{"compound": "rutile SnO2", "system": "Ni incorporated on the Sn sublattice (Ni_Sn)", "method": "DFT (r2SCAN)", "unpaired electrons (charge 0)": 0.0, "unpaired electrons (charge -2)": 2, "local moment on the Ni atom (charge -2, in its PAW sphere) [μB]": 1.68}
{"compound": "zincblende ZnSe", "space_group": "F-43m, cubic", "system": "interstitial Cr atom (Cr_i)", "method": "DFT (r2SCAN)", "remark": "a lower state may be missing", "unpaired electrons (charge +2)": 4, "unpaired electrons (charge +1)": 5, "local moment on the Cr atom (charge +2, in its PAW sphere) [μB]": 3.40, "local moment on the Cr atom (charge +1, in its PAW sphere) [μB]": 3.70}
{"compound": "m-HfO2", "system": "Ta incorporated on the Hf sublattice (Ta_Hf)", "method": "DFT (r2SCAN)", "remark": "the spin is unsure", "unpaired electrons (charge +1)": 0.0, "unpaired electrons (charge 0)": 1, "unpaired electrons (charge -1)": 2, "local moment on the Ta atom (charge 0, in its PAW sphere) [μB]": 0.66, "local moment on the Ta atom (charge -1, in its PAW sphere) [μB]": 1.18}
{"compound": "4H-SiC", "system": "interstitial As atom (As_i)", "method": "DFT (r2SCAN)", "remark": "the spin is unsure; a lower state may be missing", "unpaired electrons (charge +3)": 0.0}